Simulation summary

At the r²SCAN+rVV10 level, trigonal Br6HfRbTl (space group P-31c) shows a mean Bader basin volume (Rb) of 29.3 Å³, a mean Bader basin volume (Tl) of 34.1 Å³, a mean Bader basin volume (Hf) of 12.5 Å³ and a mean Bader basin volume (Br) of 41.0 Å³.

At the r²SCAN+rVV10 level, monoclinic gallium bismide (GaBi) (space group P21/m) shows a mean Bader basin volume (Ga) of 19.7 Å³ and a mean Bader basin volume (Bi) of 32.4 Å³.

At the r²SCAN level, cubic FeMnNpU (space group F-43m) shows a mean Bader basin volume (U) of 19.6 Å³, a mean Bader basin volume (Np) of 19.1 Å³, a mean Bader basin volume (Mn) of 13.0 Å³ and a mean Bader basin volume (Fe) of 13.5 Å³.

At the r²SCAN level, Ba3Ge2Bi (space group Pmc21) shows a mean Bader basin volume (Ba) of 32.1 Å³, a mean Bader basin volume (Ge) of 34.5 Å³ and a mean Bader basin volume (Bi) of 61.0 Å³.

At the r²SCAN+rVV10 level, cubic Br6Cs2Re (space group Fm-3m) shows a mean Bader basin volume (Cs) of 36.2 Å³, a mean Bader basin volume (Re) of 14.9 Å³ and a mean Bader basin volume (Br) of 35.4 Å³.

At the r²SCAN level, monoclinic CsGaO3Rb2 (space group C2/m) shows a mean Bader basin volume (Cs) of 32.9 Å³, a mean Bader basin volume (Rb) of 25.5 Å³, a mean Bader basin volume (Ga) of 9.8 Å³ and a mean Bader basin volume (O) of 18.1 Å³.

At the r²SCAN level, trigonal Au2Ga2LaZn (space group P-3m1) shows a mean Bader basin volume (La) of 23.1 Å³, a mean Bader basin volume (Au) of 24.4 Å³, a mean Bader basin volume (Zn) of 13.5 Å³ and a mean Bader basin volume (Ga) of 17.4 Å³.

At the r²SCAN+rVV10 level, monoclinic AgCl4CsHg (space group P21/m) shows a mean Bader basin volume (Cs) of 37.7 Å³, a mean Bader basin volume (Ag) of 20.0 Å³, a mean Bader basin volume (Hg) of 22.7 Å³ and a mean Bader basin volume (Cl) of 31.0 Å³.

According to r²SCAN, Sc6BiP4 (space group Cmcm) has a mean Bader basin volume (Sc) of 12.4 Å³, a mean Bader basin volume (Bi) of 41.6 Å³ and a mean Bader basin volume (P) of 28.2 Å³.

At the r²SCAN level, hexagonal B6ScZr2 (space group P6/mmm) shows a mean Bader basin volume (Sc) of 9.2 Å³, a mean Bader basin volume (Zr) of 12.0 Å³ and a mean Bader basin volume (B) of 9.8 Å³.

At the r²SCAN level, Sr3PdAl3Si2 (space group P-62m) shows a mean Bader basin volume (Sr) of 18.3 Å³, a mean Bader basin volume (Pd) of 29.9 Å³, a mean Bader basin volume (Al) of 17.6 Å³ and a mean Bader basin volume (Si) of 33.0 Å³.

According to r²SCAN+U, Ba2Cu2FeO6 (space group C2/m) has a mean Bader basin volume (Ba) of 22.5 Å³, a mean Bader basin volume (Cu) of 11.2 Å³, a mean Bader basin volume (Fe) of 7.1 Å³ and a mean Bader basin volume (O) of 13.1 Å³.

At the r²SCAN level, tetragonal Ni14SnTi (space group P4/mmm) shows a mean Bader basin volume (Ti) of 9.0 Å³, a mean Bader basin volume (Ni) of 11.2 Å³ and a mean Bader basin volume (Sn) of 14.2 Å³.

According to r²SCAN, La2YAg2 (space group P21/m) has a mean Bader basin volume (La) of 31.1 Å³, a mean Bader basin volume (Y) of 19.8 Å³ and a mean Bader basin volume (Ag) of 29.8 Å³.

According to r²SCAN, tetragonal CMn2PaSi2 (space group P4/mmm) has a mean Bader basin volume (Pa) of 19.3 Å³, a mean Bader basin volume (Mn) of 10.2 Å³, a mean Bader basin volume (Si) of 16.2 Å³ and a mean Bader basin volume (C) of 10.3 Å³.

At the r²SCAN+rVV10 level, monoclinic Ru2TaTe6 (space group C2/m) shows a mean Bader basin volume (Ru) of 16.6 Å³, a mean Bader basin volume (Ta) of 15.2 Å³ and a mean Bader basin volume (Te) of 30.9 Å³.